According to DD-PBE0 on HSE06 geometries, the point defect W_{Ga} in zinc-blende gallium(III) phosphide (F-43m, cubic) (charge +1, spin 1, about Td symmetry, nucleus: W with 4 P at 2.36 Å, part of the defect and with the most spin) (remark: transition-metal guests' couplings missed their lab check; much of the isotropic part may be the PAW potential's error; the PAW potential made test molecules' isotropic parts too large; the orbital term is left out, and may be large; the isotropic part lacks core polarization) has an isotropic ¹⁸³W hyperfine coupling a of -62.0 MHz. According to PBEsol on HSE06 geometries, a Ga_{Hf}-W_{Hf} pair in HfZrO4 (hafnium zirconate) (Pc, monoclinic) (polar orthorhombic phase, Hf and Zr in alternate (001) planes, charge -1, spin 1, about C1 symmetry, nucleus: W with 7 O at 1.99 to 2.30 Å, part of the defect and with the most spin) (remark: transition-metal guests' couplings missed their lab check; much of the isotropic part may be the PAW potential's error; the PAW potential made test molecules' isotropic parts too large; the orbital term is left out, and may be large; the isotropic part lacks core polarization) has an isotropic ¹⁸³W hyperfine coupling a of -111 MHz.